[r²SCAN] Al1 O6 W1 Y1 [P-31c]: electrons per atom (filled shells, O 2p) = 4.9, band centre from the valence band top (filled shells, O 2p) = -2.11 eV
[r2SCAN+rVV10] C10H10N4O [P-1]: electrons per atom (filled shells, N 2p) = 3.4, band centre from the valence band top (filled shells, N 2p) = -4.39 eV
[r²SCAN] Mn3 Mo1 N1 [Pm-3m]: electrons per atom (filled shells, Mo 4d) = 5.5, band centre from the Fermi level (filled shells, Mo 4d) = -1.86 eV, electrons per atom (filled shells, Mn 3d) = 5.6, band centre from the Fermi level (filled shells, Mn 3d) = -2.59 eV, electrons per atom (filled shells, N 2p) = 4.3, band centre from the Fermi level (filled shells, N 2p) = -6.19 eV
[r²SCAN] RhPdIn2 [P4/mmm]: electrons per atom (filled shells, In 5p) = 2.0, band centre from the Fermi level (filled shells, In 5p) = -4.12 eV
[r2SCAN+rVV10] C9H7NaO7 [P-1]: electrons per atom (filled shells, H 1s) = 0.5, band centre from the valence band top (filled shells, H 1s) = -6.37 eV, electrons per atom (filled shells, C 2p) = 2.5, band centre from the valence band top (filled shells, C 2p) = -4.87 eV, electrons per atom (filled shells, O 2p) = 4.8, band centre from the valence band top (filled shells, O 2p) = -3.49 eV
[r2SCAN+rVV10] Ag1 Rb3 Se6 U2 [C2/m]: electrons per atom (filled shells, Rb 4p) = 6.0, band centre from the Fermi level (filled shells, Rb 4p) = -11.74 eV, electrons per atom (filled shells, Ag 4d) = 9.9, band centre from the Fermi level (filled shells, Ag 4d) = -3.63 eV, electrons per atom (filled shells, U 6d) = 2.4, electrons per atom (filled shells, U 5f) = 2.9
[r2SCAN+rVV10] Pd3 Rh1 Te8 [C2/m]: electrons per atom (filled shells, Pd 4d) = 9.1, band centre from the Fermi level (filled shells, Pd 4d) = -3.83 eV, electrons per atom (filled shells, Rh 4d) = 8.3, band centre from the Fermi level (filled shells, Rh 4d) = -2.83 eV, electrons per atom (filled shells, Te 5s) = 1.9, band centre from the Fermi level (filled shells, Te 5s) = -11.67 eV
[r²SCAN] Ag2 Bi3 Li1 S6 [C2/m]: electrons per atom (filled shells, Ag 4d) = 9.9, band centre from the valence band top (filled shells, Ag 4d) = -3.34 eV, electrons per atom (filled shells, Bi 6s) = 2.0, band centre from the valence band top (filled shells, Bi 6s) = -10.47 eV, electrons per atom (filled shells, Bi 6p) = 2.2, electrons per atom (filled shells, S 3p) = 4.8
[r2SCAN+U] As1 Mn7 O12 Sb1 [Imma]: electrons per atom (filled shells, Mn 3d) = 5.2, band centre from the valence band top (filled shells, Mn 3d) = -2.97 eV, electrons per atom (filled shells, Sb 5s) = 0.7, band centre from the valence band top (filled shells, Sb 5s) = -9.54 eV, electrons per atom (filled shells, Sb 5p) = 1.1, band centre from the valence band top (filled shells, Sb 5p) = -6.45 eV
[r²SCAN] La2MgPd3P4 [P-4m2]: electrons per atom (filled shells, P 3p) = 3.8, band centre from the Fermi level (filled shells, P 3p) = -3.96 eV
[r²SCAN] YCo4B [P6/mmm]: electrons per atom (filled shells, Y 4d) = 2.2, band centre from the Fermi level (filled shells, Y 4d) = -2.82 eV, electrons per atom (filled shells, Co 3d) = 7.8, band centre from the Fermi level (filled shells, Co 3d) = -2.48 eV, electrons per atom (filled shells, B 2p) = 2.7, band centre from the Fermi level (filled shells, B 2p) = -4.18 eV
[r²SCAN] Cu1 Hg1 O4 P1 [C2/m]: electrons per atom (filled shells, O 2p) = 5.1, band centre from the valence band top (filled shells, O 2p) = -3.44 eV
[r²SCAN] Ru1 Sn2 Y2 [C2/m]: electrons per atom (filled shells, Y 4d) = 2.0, band centre from the Fermi level (filled shells, Y 4d) = -2.04 eV, electrons per atom (filled shells, Ru 4d) = 7.6, band centre from the Fermi level (filled shells, Ru 4d) = -1.77 eV, electrons per atom (filled shells, Sn 5s) = 1.3, band centre from the Fermi level (filled shells, Sn 5s) = -7.76 eV
[r²SCAN] Fe1 N2 Zr4 [Cmcm]: electrons per atom (filled shells, Zr 4d) = 2.8, band centre from the Fermi level (filled shells, Zr 4d) = -2.40 eV, electrons per atom (filled shells, Fe 3d) = 6.8, band centre from the Fermi level (filled shells, Fe 3d) = -2.02 eV, electrons per atom (filled shells, N 2p) = 4.1, band centre from the Fermi level (filled shells, N 2p) = -4.69 eV
[r2SCAN+U] Cs1 O3 Pu1 Rb1 [C2/c]: electrons per atom (filled shells, Cs 5p) = 5.9, band centre from the valence band top (filled shells, Cs 5p) = -8.33 eV, electrons per atom (filled shells, Rb 4p) = 6.0, band centre from the valence band top (filled shells, Rb 4p) = -11.65 eV, electrons per atom (filled shells, Pu 6d) = 1.6, band centre from the valence band top (filled shells, Pu 6d) = -3.02 eV
[r²SCAN] Ag1 Ga2 Zn1 [P4/mmm]: electrons per atom (filled shells, Ag 4d) = 9.8, band centre from the Fermi level (filled shells, Ag 4d) = -5.56 eV, electrons per atom (filled shells, Zn 3d) = 10, band centre from the Fermi level (filled shells, Zn 3d) = -7.94 eV, electrons per atom (filled shells, Ga 4s) = 1.3, band centre from the Fermi level (filled shells, Ga 4s) = -6.13 eV
[r2SCAN+U] Na4Cu(P3O9)2·4H2O [P-1]: electrons per atom (filled shells, Cu 3d) = 9.1, band centre from the valence band top (filled shells, Cu 3d) = -2.68 eV, electrons per atom (filled shells, H 1s) = 0.4, band centre from the valence band top (filled shells, H 1s) = -6.68 eV, electrons per atom (filled shells, P 3p) = 1.2, band centre from the valence band top (filled shells, P 3p) = -5.64 eV
[r²SCAN] Ge2 La1 Li1 Zn2 [P-3m1]: electrons per atom (filled shells, Ge 4s) = 1.5, band centre from the Fermi level (filled shells, Ge 4s) = -8.83 eV, electrons per atom (filled shells, Ge 4p) = 3.7, band centre from the Fermi level (filled shells, Ge 4p) = -2.74 eV
[r2SCAN+rVV10] Ba2 Mg1 Te3 [Pnma]: electrons per atom (filled shells, Ba 5p) = 6.0, band centre from the valence band top (filled shells, Ba 5p) = -12.85 eV, electrons per atom (filled shells, Te 5s) = 1.9, band centre from the valence band top (filled shells, Te 5s) = -9.80 eV, electrons per atom (filled shells, Te 5p) = 5.4, band centre from the valence band top (filled shells, Te 5p) = -1.39 eV
[r²SCAN] Co6 Mo1 Nb1 [P-6m2]: electrons per atom (filled shells, Nb 4d) = 4.4, band centre from the Fermi level (filled shells, Nb 4d) = -3.28 eV, electrons per atom (filled shells, Mo 4d) = 5.3, band centre from the Fermi level (filled shells, Mo 4d) = -3.42 eV, electrons per atom (filled shells, Co 3d) = 7.9, band centre from the Fermi level (filled shells, Co 3d) = -2.13 eV
[r²SCAN] Ga5 In1 Mg8 [I-4]: electrons per atom (filled shells, Ga 4p) = 3.0, band centre from the Fermi level (filled shells, Ga 4p) = -2.49 eV
[r²SCAN] C1 Ni1 Pd1 Y2 [P4/mmm]: electrons per atom (filled shells, Y 4d) = 2.0, band centre from the Fermi level (filled shells, Y 4d) = -2.54 eV, electrons per atom (filled shells, Ni 3d) = 8.7, band centre from the Fermi level (filled shells, Ni 3d) = -2.51 eV, electrons per atom (filled shells, Pd 4d) = 9.4, band centre from the Fermi level (filled shells, Pd 4d) = -3.08 eV
[r²SCAN] ScPtSn [P-62m]: electrons per atom (filled shells, Sc 3d) = 1.8, band centre from the Fermi level (filled shells, Sc 3d) = -2.50 eV, electrons per atom (filled shells, Pt 5d) = 9.0, band centre from the Fermi level (filled shells, Pt 5d) = -4.00 eV, electrons per atom (filled shells, Sn 5s) = 1.4, band centre from the Fermi level (filled shells, Sn 5s) = -8.34 eV
[r²SCAN] YNi5P3 [Cmcm]: electrons per atom (filled shells, Y 4d) = 2.2, band centre from the Fermi level (filled shells, Y 4d) = -3.30 eV, electrons per atom (filled shells, Ni 3d) = 8.8, band centre from the Fermi level (filled shells, Ni 3d) = -2.58 eV, electrons per atom (filled shells, P 3p) = 3.9, band centre from the Fermi level (filled shells, P 3p) = -5.40 eV
[r²SCAN] Ga2 Sc2 Y1 [P4/mbm]: electrons per atom (filled shells, Ga 4p) = 2.5, band centre from the Fermi level (filled shells, Ga 4p) = -1.81 eV
[r²SCAN] In6 Ir1 Rh5 [P2/m]: electrons per atom (filled shells, Rh 4d) = 8.5, band centre from the Fermi level (filled shells, Rh 4d) = -2.46 eV, electrons per atom (filled shells, Ir 5d) = 8.2, band centre from the Fermi level (filled shells, Ir 5d) = -2.71 eV, electrons per atom (filled shells, In 5s) = 0.9, band centre from the Fermi level (filled shells, In 5s) = -7.03 eV
[r²SCAN] Au10 Ca1 Sr1 [Pmmm]: electrons per atom (filled shells, Au 5d) = 9.8, band centre from the Fermi level (filled shells, Au 5d) = -4.65 eV
[r²SCAN] F11 Hf2 Sn1 [Ibam]: electrons per atom (filled shells, F 2p) = 5.5, band centre from the valence band top (filled shells, F 2p) = -5.14 eV
[r²SCAN] In1 Pt1 Rh1 Ti1 [I-4m2]: electrons per atom (filled shells, In 5s) = 1.1, band centre from the Fermi level (filled shells, In 5s) = -7.12 eV, electrons per atom (filled shells, In 5p) = 2.4, band centre from the Fermi level (filled shells, In 5p) = -4.01 eV
[r²SCAN] Hf1 K1 Na1 S3 [C2/m]: electrons per atom (filled shells, K 3p) = 6.0, band centre from the valence band top (filled shells, K 3p) = -12.86 eV, electrons per atom (filled shells, Hf 5d) = 2.5, electrons per atom (filled shells, S 3p) = 4.9, band centre from the valence band top (filled shells, S 3p) = -1.71 eV
[r²SCAN] BaLaPd2In4 [Amm2]: electrons per atom (filled shells, Ba 5p) = 5.9, band centre from the Fermi level (filled shells, Ba 5p) = -13.81 eV, electrons per atom (filled shells, La 5d) = 2.0, band centre from the Fermi level (filled shells, La 5d) = -2.39 eV, electrons per atom (filled shells, La 4f) = 0.2, band centre from the Fermi level (filled shells, La 4f) = -1.63 eV
[r²SCAN] HfZrCTe [P63mc]: electrons per atom (filled shells, Hf 5d) = 3.0, electrons per atom (filled shells, Zr 4d) = 3.0, electrons per atom (filled shells, C 2p) = 3.3, band centre from the Fermi level (filled shells, C 2p) = -3.62 eV, electrons per atom (filled shells, Te 5s) = 1.6, band centre from the Fermi level (filled shells, Te 5s) = -12.65 eV